First-principles data

Calculations on zinc-blende AlAs (F-43m) (-3% uniaxial strain along [111]) with PBE yield a strain-induced change in total energy of 8.308 meV/atom and a uniaxial stress (tension positive) of -3.716 GPa.
Calculations on LiCaGaAs2 (P3m1) ((0001)-plane biaxial strain: -2.4%) with PBE+D3 yield an atomic volume of 20.3 Å3/atom.
With PBE, we obtain for Cr3Te2Se (P-6m2) a magnetization M of 1.99 μ_B/atom.
Calculations on LaBiFe2O6 (R3) (AFM, alternating (0001) planes) with PBEsol yield a magnetization M of 0.00 μ_B/atom.
With PBE, we obtain for BaPbZr2O6 (Amm2) an atomic volume of 15.1 Å3/atom.
With r²SCAN, we obtain for GaInO3 (R3m) a hole effective mass (harmonic mean over directions) of 2.285 m₀.
Calculations on beta-Si3N4 (P6_3/m) (P = 4 GPa, initial space group P63/m) with GFN1-xTB (tight binding) yield a ΔH relative to I-43d of -83.63 meV/atom.
Calculations on Cd3S2Se (C2) with MACE-MPA-0+D3(BJ) (machine-learned potential) (remark: doubtful) yield a bulk modulus of 76 GPa.
With LDA, we obtain for a nanosheet of GeSe (-1.5% in-plane biaxial strain) an EA of 3.65 eV.
With PBEsol, we obtain for WSnO4 (Pnna) a calculated lowest direct band-gap energy E_dir of 0.997 eV. In the lab, WSnO4 (β, cubic, P213) shows a band gap of 2.6 eV.
With PBE, we obtain for In2BAs3 (P3m1) an atomic volume of 24.3 Å3/atom.
With r²SCAN, we obtain for Ni2H (R-3m) (in the ferromagnetic phase) a maximum local spin moment of 0.422 Bohr magnetons.
Calculations on ordered Sn0.125Si0.375Ge0.5 (P1) (Cm-type order, 42% pairs of dissimilar atoms) with r²SCAN yield a unit-cell parameter a of 4.002 Å, a lattice constant b of 6.934 Å, a c of 7.726 Å, a D_calc of 4.460 g/cc and a mean nearest-neighbor separation of 2.426 Å.
Calculations on Ti2NBr (Pmm2) with PBE yield an atomic volume of 14.3 Å3/atom.
With PBE+D3(BJ), we obtain for 3R-WS2 (R3m) an elastic stiffness coefficient c33 of 60.35 GPa, an elastic stiffness coefficient c44 of 22.49 GPa and a Hill-averaged Poisson ratio of 0.203.
With PBE, we obtain for BiVO3 (R3m) a formation energy of -1.65 eV atom⁻¹.
Calculations on Na2SrPbS4 (I-42m) with r²SCAN yield a D_calc of 3.743 g/cc, a mean nearest-neighbor separation of 2.628 Å, a unit-cell parameter a of 7.357 Å, a c of 7.689 Å and a mean distance between the lead site and the 4 closest atoms of 2.497 Å.
Calculations on RuCo4Si10 (I4/mmm) ((001)-plane biaxial strain: -2%) with PBE yield an atomic volume of 13.1 Å3/atom.
With PBEsol, we obtain for ordered Sn0.25Ge0.375Si0.375 (P3m1) a unit-cell parameter a of 4.085 Å, a c of 13.48 Å, a D_calc of 4.599 g/cc, a mean nearest-neighbor separation of 2.476 Å, a minimum first-shell distance around Si of 2.412 Å and a d_max from Si to its first coordination shell of 2.607 Å.
With r²SCAN+D3(BJ), we obtain for SnCl4 (P-43m) a Voigt–Reuss–Hill shear modulus of 5.10 GPa, a Young's modulus E in the Hill approximation of 12.43 GPa, an elastic stiffness coefficient c11 of 12.74 GPa, an elastic stiffness coefficient c12 of 4.66 GPa and an elastic stiffness coefficient c44 of 5.97 GPa.
With PBE, we obtain for YAl2Si2 (P-3m1) (at 2 GPa) a density of states at the Fermi level of 0.322 states/eV per atom.
Calculations on Ca2ScNbO6 (P4/mmm) with PBEsol yield an atomic volume of 12.7 Å3/atom.
With r²SCAN, we obtain for AgCuSn (I4/mmm) (-1% uniaxial strain parallel to [110]) a unit-cell parameter a of 4.169 Å, a c of 12.66 Å, a D_calc of 8.755 g/cc, a mean nearest-neighbor separation of 2.712 Å, a minimum first-shell distance around Ag of 2.694 Å and a d_max from Ag to its first coordination shell of 2.969 Å.
With LDA, we obtain for PdPtCo2O4 (C2/m) ((010)-plane biaxial strain: +2%) a DOS within ~0.2 eV of E_F of 0.207 states/eV per atom and a mean biaxial stress (tension positive) of 10.58 GPa.
With PBE+D3(BJ), we obtain for GaSiGe2 (P1) (P1-type order, 62% pairs of dissimilar atoms) (remark: doubtful: it includes the strain energy of another functional's geometry) an E − E(P2 ordering) of -1.829 meV/atom.
With PBEsol, we obtain for PbPdCo2O4 (P2/m) a minimum first-shell distance around O of 1.848 Å and a d_max from O to its first coordination shell of 2.176 Å.
With PBE, we obtain for ScGaAl2O6 (R3) (remark: doubtful) a hole effective mass (harmonic mean over directions) of 1.108 m₀.
With MACE-MPA-0 (machine-learned potential), we obtain for CdCuO2 (R3m) an atomic volume of 14.2 Å3/atom.
With RPBE, we obtain for Fe2ScIn3S8 (R-3m) a magnetization M of 0.57 μ_B/atom.
Calculations on Cs4Sb3Cl3 (Cm) with PBEsol yield a mean first-shell distance at the Sb site of 2.800 Å.
With r²SCAN, we obtain for Sr4CoMoO8 (Cmmm) a magnetization M of 0.00 μ_B/atom.
Calculations on ordered ZnSe0.8Te0.2 (I-4m2) with LDA yield a formation energy of -0.49 eV atom⁻¹.